Crystal	Space group	lab value	Theory	Remark	Result
tetragonal Cs₂KCrCl₅	I4/mcm	-	PBE	-	largest site-resolved magnetic moment 3.18 μ_B; magnetisation μ_0M 0.00 T; energy of the lowest non-ferromagnetic order relative to the ferromagnetic state -2.4 meV per magnetic atom
orthorhombic LiGd₂AsS₂	Immm	-	r2SCAN	-	largest site-resolved magnetic moment 6.98 μ_B; magnetisation μ_0M 0.00 T; energy of the lowest non-ferromagnetic order relative to the ferromagnetic state -7 meV per magnetic atom
orthorhombic MnNbBr₆	Pnnm	-	r2SCAN+U+rVV10	the magnetic order is undecided	largest site-resolved magnetic moment 4.48 μ_B; magnetisation μ_0M 0.20 T; energy of the lowest non-ferromagnetic order relative to the ferromagnetic state 0.3 meV per magnetic atom
A15 V₃Au	-	-	r2SCAN	-	largest site-resolved magnetic moment 1.15 μ_B; magnetisation μ_0M 0.00 T; absolute DOS spin polarization at E_F 0.0 %; energy of the lowest non-ferromagnetic order relative to the ferromagnetic state -40 meV per magnetic atom
orthorhombic CrO₂	Pnma	CrO2 (P42/mnm): saturation magnetisation 0.647 T (298 K)	r2SCAN	-	largest site-resolved magnetic moment 1.80 μ_B; magnetisation μ_0M 0.75 T; absolute DOS spin polarization at E_F 100 %; energy of the lowest non-ferromagnetic order relative to the ferromagnetic state 54 meV per magnetic atom
monoclinic Fe₄Ta₂O₉	C2	-	r2SCAN	-	largest site-resolved magnetic moment 3.43 μ_B; magnetisation μ_0M 0.00 T; energy of the lowest non-ferromagnetic order relative to the ferromagnetic state -8 meV per magnetic atom
tetragonal Rb₂NiAuF₆	P4/mmm	-	r2SCAN+U	-	largest site-resolved magnetic moment 1.72 μ_B; magnetisation μ_0M 0.00 T; energy of the lowest non-ferromagnetic order relative to the ferromagnetic state -66 meV per magnetic atom
orthorhombic CoGeF₈	Imm2	-	r2SCAN	-	largest site-resolved magnetic moment 2.12 μ_B; magnetisation μ_0M 0.00 T; energy of the lowest non-ferromagnetic order relative to the ferromagnetic state -8 meV per magnetic atom
EuGaPO4	P21/m	-	r2SCAN	the magnetic order is undecided	largest site-resolved magnetic moment 6.70 μ_B; magnetisation μ_0M 0.71 T; energy of the lowest non-ferromagnetic order relative to the ferromagnetic state 0.0 meV per magnetic atom
Cs4Mn3V4O15	C2/m	-	r2SCAN	-	largest site-resolved magnetic moment 4.20 μ_B; magnetisation μ_0M 0.00 T; energy of the lowest non-ferromagnetic order relative to the ferromagnetic state -6 meV per magnetic atom
EuGa	C2/m	-	PBE	-	largest site-resolved magnetic moment 6.80 μ_B; magnetisation μ_0M 0.00 T; absolute DOS spin polarization at E_F 0.0 %; energy of the lowest non-ferromagnetic order relative to the ferromagnetic state -6 meV per magnetic atom
tetragonal Fe₂O(AsO₄)	I4₁md	-	r2SCAN	-	largest site-resolved magnetic moment 3.71 μ_B